First-principles data

## monoclinic (P21/c) ZrO2 with Al on 6.25% of the cation sites and compensating vacancies on 1.56% of the O sites, with the dopants filling adjacent cation planes in turn, normal to the polar phase's b axis, stress-free, Zr30Al2O63 cell
PBEsol results
mean static permittivity (at fixed strain): 20.5
lowest principal static permittivity (at fixed strain): 18.0
middle principal static permittivity (at fixed strain): 20.9
highest principal static permittivity (at fixed strain): 22.4

## polar orthorhombic (Pca21) Hf0.5Zr0.5O2 with Cd on 6.25% of the cation sites and compensating vacancies on 3.12% of the O sites, zero stress, one Hf15Zr15Cd2O62 special quasirandom structure (SQS)
r2SCAN results
mean static permittivity (at fixed strain): 23.1
static permittivity along the long axis a (at fixed strain): 20.5
static permittivity along b (at fixed strain): 24.0
static permittivity along the polar axis c (at fixed strain): 24.8

## polar orthorhombic (Pca21) ZrO2 with Ca on 3.12% of the cation sites and compensating vacancies on 1.56% of the O sites, film orientation (001), +2% biaxial strain, Zr31CaO63 simulation cell, one quasi-random structure
r2SCAN+rVV10 results
remark: not checked against measurements
mean static permittivity (at fixed strain): 27.5
static permittivity normal to the film (at fixed strain): 29.6
mean optical permittivity: 4.98
static permittivity along the long axis a (at fixed strain): 22.5
static permittivity along b (at fixed strain): 30.5
static permittivity along the polar axis c (at fixed strain): 29.6

## 8-formula-unit anatase TiO2 cell containing 1 Mg_Ti and 2 F_O, most stable configuration found, fully relaxed cell, monoclinic Cm, parent anatase axes with a ≤ b, monodomain, constant strain, T = 0 K
LDA results
remark: the same calculation in r2SCAN+rVV10 missed its lab check
mean static permittivity: 35.7
static permittivity along a: 48.5
static permittivity along b: 38.2
static permittivity along c: 20.4

## La,Al-codoped m-ZrO2 (P21/c), 3.12% La and 3.12% Al per cation site, compensating V_O on 1.56% of O sites, zero stress, one Zr30LaAlO63 special quasirandom structure (SQS)
LDA results
mean static permittivity (at fixed strain): 19.9
lowest principal static permittivity (at fixed strain): 16.8
middle principal static permittivity (at fixed strain): 21.0
highest principal static permittivity (at fixed strain): 22.1

## anatase TiO2 co-doped with 1 Ga and 1 P on Ti sites per 8 formula units, lowest in energy of the arrangements tried, relaxed to σ_ij = 0, P1 space group, ideal anatase frame with a ≤ b, one domain, fixed-strain response at 0 K
PBEsol results
remark: the same calculation in r2SCAN+rVV10 missed its lab check; the cell is polar, so this may be a frozen ferroelectric's response
mean static permittivity: 30.2
static permittivity along a: 36.2
static permittivity along b: 37.8
static permittivity along c: 16.5

## polar orthorhombic (Pca21) ZrO2 with Ga on 6.25% of the cation sites and compensating vacancies on 1.56% of the O sites, (001) film at +2% biaxial strain, one quasi-random Zr30Ga2O63 cell
r2SCAN+rVV10 results
remark: not checked against measurements
mean static permittivity (at fixed strain): 29.8
static permittivity normal to the film (at fixed strain): 35.1
mean optical permittivity: 4.96
static permittivity along the long axis a (at fixed strain): 21.6
static permittivity along b (at fixed strain): 32.6
static permittivity along the polar axis c (at fixed strain): 35.1

## monoclinic (P21/c) ZrO2 with La on 6.25% of the cation sites and Ta on 6.25% of the cation sites, clamped to the polar phase's (001) plane at +2% biaxial strain, in its own lowest orientation, one quasi-random Zr28La2Ta2O64 cell
r2SCAN results
remark: not checked against measurements
mean static permittivity (at fixed strain): 22.3
static permittivity normal to the film (at fixed strain, with its long axis in the film's plane and its twofold axis in the film's plane): 25.8
mean optical permittivity: 4.85
lowest principal static permittivity (at fixed strain): 18.0
middle principal static permittivity (at fixed strain): 22.4
highest principal static permittivity (at fixed strain): 26.6

## Al,Y-codoped m-Hf0.5Zr0.5O2 (P21/c), 6.25% Al and 6.25% Y per cation site, compensating V_O on 3.12% of O sites, zero stress, one Hf14Zr14Al2Y2O62 special quasirandom structure (SQS)
PBEsol results
mean static permittivity (at fixed strain): 18.8
lowest principal static permittivity (at fixed strain): 16.3
middle principal static permittivity (at fixed strain): 19.6
highest principal static permittivity (at fixed strain): 20.7

## perovskite CaTiO3 supercell of 8 formula units with 1 Ti replaced by Al and another 1 by Nb, lowest arrangement found, stress-free, space group P-1, pseudocubic axes a ≤ b ≤ c, single domain at 0 K and fixed strain
LDA results
remark: the same calculation in r2SCAN+rVV10 missed its lab check; functionals disagree over twofold along one direction; r2SCAN+rVV10 overestimates undoped CaTiO3's permittivity
mean static permittivity: 119
static permittivity along a: 111
static permittivity along b: 122
static permittivity along c: 125

## monoclinic ZrO2, space group P21/c, with Sn substituted on 25% of the cation sublattice, zero stress, one Zr24Sn8O64 special quasirandom structure (SQS)
r2SCAN+rVV10 results
mean static permittivity (at fixed strain): 19.9
lowest principal static permittivity (at fixed strain): 15.4
middle principal static permittivity (at fixed strain): 19.9
highest principal static permittivity (at fixed strain): 24.4

## polar orthorhombic (Pca21) HfO2 with La on 6.25% of the cation sites, Si on 3.12% of the cation sites and compensating vacancies on 1.56% of the O sites, stress-free, one quasi-random Hf29La2SiO63 cell
r2SCAN results
remark: a more distorted form of the stress-free polar phase is lower
mean static permittivity (at fixed strain): 23.1
static permittivity along the long axis a (at fixed strain): 19.6
static permittivity along b (at fixed strain): 25.6
static permittivity along the polar axis c (at fixed strain): 24.2

## Lu-doped tetragonal (P42/nmc) Hf0.5Zr0.5O2 with Lu on 6.25% of cation sites and compensating vacancies on 1.56% of O sites, +2% biaxial strain relative to the polar phase's (111) plane, lowest-energy orientation for this phase, one Hf15Zr15Lu2O63 SQS cell
PBEsol results
remark: the same calculation in r2SCAN+rVV10 missed its lab check; the tetragonal cell is distorted, and is tetragonal only on average
mean static permittivity (at fixed strain): 41.8
static permittivity normal to the film (at fixed strain, with its fourfold axis at about 55° to the film's normal): 26.6
lowest principal static permittivity (at fixed strain): 21.8
middle principal static permittivity (at fixed strain): 31.3
highest principal static permittivity (at fixed strain): 72.2

## ZrO2, tetragonal, S.G. P42/nmc, cation sites 12.5% Lu and 12.5% Ta, zero stress, one Zr24Lu4Ta4O64 special quasirandom structure (SQS)
PBEsol results
remark: the same calculation in r2SCAN+rVV10 missed its lab check
mean static permittivity (at fixed strain): 38.8
lowest principal static permittivity (at fixed strain): 24.3
middle principal static permittivity (at fixed strain): 45.7
highest principal static permittivity (at fixed strain): 46.5

## polar Pca2₁ HfO2 with cation-site fractions of 6.25% Al and 6.25% Nb, film orientation (001), 0% biaxial strain, Hf28Al2Nb2O64 simulation cell, one quasi-random structure
PBEsol results
remark: not checked against measurements
mean static permittivity (at fixed strain): 23.5
static permittivity normal to the film (at fixed strain): 24.4
mean optical permittivity: 5.19
static permittivity along the long axis a (at fixed strain): 20.1
static permittivity along b (at fixed strain): 25.9
static permittivity along the polar axis c (at fixed strain): 24.4

## P42/nmc ZrO2 containing 12.5 cation% Al, 6.25 cation% Si and compensating vacancies on 3.12% of O sites, zero stress, one Zr26Al4Si2O62 special quasirandom structure (SQS)
r2SCAN results
remark: the same calculation in r2SCAN+rVV10 missed its lab check
mean static permittivity (at fixed strain): 39.5
lowest principal static permittivity (at fixed strain): 20.3
middle principal static permittivity (at fixed strain): 35.8
highest principal static permittivity (at fixed strain): 62.4

## polar orthorhombic (Pca21) ZrO2 with Sc on 6.25% of the cation sites and compensating vacancies on 1.56% of the O sites, film orientation (001), +2% biaxial strain, Zr30Sc2O63 simulation cell, one quasi-random structure
LDA results
remark: not checked against measurements
mean static permittivity (at fixed strain): 26.4
static permittivity normal to the film (at fixed strain): 27.5
mean optical permittivity: 5.44
static permittivity along the long axis a (at fixed strain): 22.5
static permittivity along b (at fixed strain): 29.2
static permittivity along the polar axis c (at fixed strain): 27.5

## polar orthorhombic (Pca21) Hf0.5Zr0.5O2 with Ti on 6.25% of the cation sites, film orientation (111), +2% biaxial strain, Hf15Zr15Ti2O64 simulation cell, one quasi-random structure
PBEsol results
remark: not checked against measurements
mean static permittivity (at fixed strain): 29.7
static permittivity normal to the film (at fixed strain): 27.8
mean optical permittivity: 5.43
static permittivity along the long axis a (at fixed strain): 24.6
static permittivity along b (at fixed strain): 32.5
static permittivity along the polar axis c (at fixed strain): 32.0

## polar Pca2₁ ZrO2 with cation-site fractions of 6.25% Sc and 6.25% Ta, zero stress, one Zr28Sc2Ta2O64 special quasirandom structure (SQS)
PBEsol results
mean static permittivity (at fixed strain): 26.6
static permittivity along the long axis a (at fixed strain): 22.9
static permittivity along b (at fixed strain): 29.2
static permittivity along the polar axis c (at fixed strain): 27.6

## P42/nmc Hf0.5Zr0.5O2 containing 3.12 cation% Al, 3.12 cation% Ga and compensating vacancies on 1.56% of O sites, zero stress, one Hf15Zr15AlGaO63 special quasirandom structure (SQS)
LDA results
remark: the same calculation in r2SCAN+rVV10 missed its lab check; the cell is held, and may deform if free; linear only in small fields
mean static permittivity (at fixed strain): 40.8
lowest principal static permittivity (at fixed strain): 20.0
middle principal static permittivity (at fixed strain): 46.3
highest principal static permittivity (at fixed strain): 56.0

## (In, Ta) co-doped rutile TiO2 with 4 In and 4 Ta on Ti sites in 8 formula units, lowest arrangement found, stress-free, space group P-421m, the ideal rutile cell's axes a ≤ b, single domain at 0 K and fixed strain
PBEsol results
remark: the same calculation in r2SCAN+rVV10 missed its lab check; undoped rutile TiO2 comes out much too soft
mean static permittivity: 29.6
static permittivity along a: 33.5
static permittivity along b: 33.5
static permittivity along c: 21.9

## cerium-doped tetragonal-phase ZrO2 (P42/nmc), doping level 9.38% of cation sites, zero stress, one Zr29Ce3O64 special quasirandom structure (SQS)
HSE06 results
remark: the same calculation in r2SCAN+rVV10 missed its lab check
mean static permittivity (at fixed strain): 49.4
lowest principal static permittivity (at fixed strain): 20.1
middle principal static permittivity (at fixed strain): 62.1
highest principal static permittivity (at fixed strain): 65.9

## germanium-alloyed rutile TiO2 containing 1 Ge in place of Ti per 8 formula units, (001)-oriented single-domain C2/m film, biaxial misfit strain u_m = -2%, parent rutile axes ordered a ≤ b, 0 K, fixed-strain boundary conditions
r2SCAN+rVV10 with PBEsol's Born charges and ε∞ results
remark: this method missed its lab check; undoped rutile TiO2 comes out much too soft
mean static permittivity: 137
static permittivity normal to the film: 132
static permittivity along a: 139
static permittivity along b: 139
static permittivity along c: 132

## monoclinic Hf0.5Zr0.5O2, space group P21/c, with Ge substituted on 18.8% of the cation sublattice, zero stress, one Hf13Zr13Ge6O64 special quasirandom structure (SQS)
r2SCAN+rVV10 results
remark: the monoclinic phase is strongly distorted
mean static permittivity (at fixed strain): 18.7
lowest principal static permittivity (at fixed strain): 15.5
middle principal static permittivity (at fixed strain): 19.3
highest principal static permittivity (at fixed strain): 21.3

## Ge-doped t-ZrO2 (P42/nmc) with 6.25% cation substitution and 3.12% of O sites vacant, the vacancies left uncompensated, zero stress, one Zr30Ge2O62 special quasirandom structure (SQS)
r2SCAN results
remark: the same calculation in r2SCAN+rVV10 missed its lab check
mean static permittivity (at fixed strain): 42.2
lowest principal static permittivity (at fixed strain): 19.9
middle principal static permittivity (at fixed strain): 49.7
highest principal static permittivity (at fixed strain): 57.1

## monoclinic (P21/c) HfO2 with Ce on 6.25% of the cation sites, clamped to the polar phase's (001) plane at -1% biaxial strain, in its own lowest orientation, one quasi-random Hf30Ce2O64 cell
PBEsol results
remark: not checked against measurements
mean static permittivity (at fixed strain): 18.6
static permittivity normal to the film (at fixed strain, with its long axis along the film's normal and its twofold axis in the film's plane): 16.0
mean optical permittivity: 5.14
lowest principal static permittivity (at fixed strain): 15.6
middle principal static permittivity (at fixed strain): 19.6
highest principal static permittivity (at fixed strain): 20.7

## Zn-doped m-HfO2 (P21/c), 9.38 cat% Zn, with 4.69% compensating O vacancies, zero stress, one Hf29Zn3O61 special quasirandom structure (SQS)
LDA results
mean static permittivity (at fixed strain): 17.0
lowest principal static permittivity (at fixed strain): 15.0
middle principal static permittivity (at fixed strain): 18.0
highest principal static permittivity (at fixed strain): 18.2

## monoclinic (P21/c) HfO2 with Pb on 3.12% of the cation sites and compensating vacancies on 1.56% of the O sites, stress-free, one quasi-random Hf31PbO63 cell
HSE06 results
mean static permittivity (at fixed strain): 17.5
lowest principal static permittivity (at fixed strain): 15.0
middle principal static permittivity (at fixed strain): 18.3
highest principal static permittivity (at fixed strain): 19.3

## rutile-type TiO2–SnO2 superlattice with (100) interfaces, 3 and 1 cation planes in turn, stress-free, space group P2, the ideal rutile cell's axes, single domain at 0 K and fixed strain
PBEsol results
remark: the same calculation in r2SCAN+rVV10 missed its lab check; functionals disagree on whether it's polar; the cell is polar, so this may be a frozen ferroelectric's response; undoped rutile TiO2 comes out much too soft
mean static permittivity: 75.9
static permittivity normal to the layers: 40.1
static permittivity along a: 40.1
static permittivity along b: 59.9
static permittivity along c: 128

## Y-doped tetragonal (P42/nmc) ZrO2 with Y on 18.8% of cation sites and compensating vacancies on 4.69% of O sites, zero stress, one Zr26Y6O61 special quasirandom structure (SQS)
r2SCAN+rVV10 results
remark: this method missed its lab check; nearer to cubic than to tetragonal
mean static permittivity (at fixed strain): 32.5
lowest principal static permittivity (at fixed strain): 30.2
middle principal static permittivity (at fixed strain): 33.4
highest principal static permittivity (at fixed strain): 33.9

## polar Pca2₁ Hf0.5Zr0.5O2 with cation-site fractions of 3.12% La and 3.12% Ta, zero stress, one Hf15Zr15LaTaO64 special quasirandom structure (SQS)
HSE06 results
mean static permittivity (at fixed strain): 23.7
static permittivity along the long axis a (at fixed strain): 20.3
static permittivity along b (at fixed strain): 25.8
static permittivity along the polar axis c (at fixed strain): 24.9

## Sm-doped m-HfO2 (P21/c), 18.8 cat% Sm, with 4.69% compensating O vacancies, zero stress, one Hf26Sm6O61 special quasirandom structure (SQS)
LDA results
mean static permittivity (at fixed strain): 17.2
lowest principal static permittivity (at fixed strain): 15.2
middle principal static permittivity (at fixed strain): 17.7
highest principal static permittivity (at fixed strain): 18.7